formula, space group, system, theory, remark, calculated energy gap [eV], lab value
Hg2Zn3SeTe4, Imm2, -1.5% biaxial strain in the (001) plane, DFT (PBE), -, 0.00, -
AuK2Cl3, P-3m1, -, PBE+D3, -, 1.31, -
ordered CdS0.2Se0.8, R3m, same cell size and shape as Hg5SSe4, DFT (LDA), -, 0.35, -
1T-TiLiS2, -, -, revPBE, -, 0.00, -
ordered NbW0.5Mo0.5S4, Pmm2, -, DFT (LDA), -, 0.00, -
WSSe, -, "2D sheet, uniaxial Δa/a0 = +0.75%, with a the shortest lattice vector", DFT (PBEsol), -, 1.79, -
Au2O3, Fdd2, +2.4% axial strain in the [001] direction, HSE06@PBE, -, 2.55, -
NiMn, R-3m, -, DFT (r2SCAN), doubtful, 0.00, "NiMn (L1_0, P4/mmm): band gap = 0 eV (a metal, no gap)"
Fe2CoNi, P2/m, -2.4% biaxial strain in the (100) plane, DFT (LDA), -, 0.00, -
ordered Ga0.25Al0.75P0.25As0.75, R3m, biaxially strained by +2% in the (0001) plane, DFT (PBE), -, 1.00, -
Cu2BrI, R3m, -, GFN1-xTB (tight binding), -, 2.28, -
Hf2LuKSe6, Amm2, -, DFT (PBEsol), -, 0.15, -
SBr, Aea2, -, HSE06@PBE, -, 2.89, -
GeAs2S2Te2, R-3m, -, rev-vdW-DF2, doubtful, 0.00, -
AuNaTe, P63/mmc, -0.5% axial strain in the [0001] direction, B3LYP, -, 0.59, -
beta-Ge3N4, P63/m, -, RPBE+D3, -, 2.23, -